Computed values

SOGGA11 gives Au$_{3}$Ag$_{5}$O$_{8}$ in P$\bar{1}$ (remark: doubtful: it includes the strain energy of another functional's geometry) an alloy formation enthalpy from the C2/c parent compounds AuO and AgO of 1.431 meV/atom.